Task: estimate the DFT-r2SCAN result for the (010) surface plane of Ba-Zn-Al compound Ba₃ZnAl₄ in Pmmn, no. 59 (top layer Ba, then Al).
Answer: work function φ 1.6 eV

Q: What does DFT-r2SCAN give for the (001) surface plane of Ca-Au-Ga compound CaAuGa₆ in P4/mmm, no. 123 (top layer a half-occupied layer of Au, then 2 Ga)?
A: The work function φ is 4.9 eV.

Q: What does DFT-r2SCAN give for the (111) surface plane of Ir-In compound IrIn₃ in P4₂/mnm, no. 136 (top layer 2 In, then Ir)?
A: The work function φ is 4.3 eV.

Task: estimate the r2SCAN+rVV10 result for the (001) surface plane of SrRhSb (strontium rhodium antimonide) in P2₁/c, no. 14 (top layer Rh, then Sr).
Answer: work function φ 3.3 eV

Task: estimate the DFT-r2SCAN result for the (211) surface plane of Ca₃Co₄P₄ (calcium cobalt phosphide) in I4̄3m, no. 217 (top layer CoP (out of CaCoP), then 2 Co).
Answer: work function φ 3.9 eV

Task: estimate the DFT-r2SCAN result for the (101) surface of AuBe12 in I4/mmm (ending in Be over Be and 4 Be).
Answer: work function φ 4.5 eV

Task: estimate the DFT-r2SCAN result for the (101̄1) surface plane of Sr-Pd compound SrPd₅ in P6/mmm, no. 191 (top layer a half-occupied layer of Pd, then Pd and Pd).
Answer: work function φ 4.4 eV

Q: What does DFT-r2SCAN give for the (001) surface plane of Ba-Pt-Au-Al compound BaPtAuAl₅ in Imm2, no. 44 (top layer BaAl, then 2 Al and Pt)?
A: The work function φ is 3.0 eV.

Q: What does DFT-r2SCAN give for the (100) surface plane of L12 TiZn₃ in Pm3̄m, no. 221 (top layer 2 Zn, then TiZn)?
A: The work function φ is 3.7 eV.

Q: What does DFT-r2SCAN give for the (112) surface plane of LaNiSi (lanthanum nickel silicide) in I4₁md, no. 109 (top layer Si, then La)?
A: The work function φ is 3.5 eV.

Task: estimate the DFT-r2SCAN result for the (101̄1) surface plane of Sc₄As₃Te in P6₃/mmc, no. 194 (top layer Te, then Sc, Sc, As, ScAs, Te, As and Sc).
Answer: work function φ 4.0 eV

Task: estimate the DFT-r2SCAN result for the (101̄0) surface plane of TaN (tantalum nitride) in P6̄2m, no. 189 (top layer Ta, then N).
Answer: work function φ 4.5 eV
In the lab, TaN (phase not stated) shows a work function of 4.3 eV (film, approximate, gate metal).